Calculated properties

PET-MAD-S 1.6 (machine-learned potential) run on YRu₃Si₂ [P6/mmm] finished: volume = 15.9 Å³/atom
SCAN run on InGaB₂As₄ [Cm], at a pressure of 10 GPa finished: volume = 17.2 Å³/atom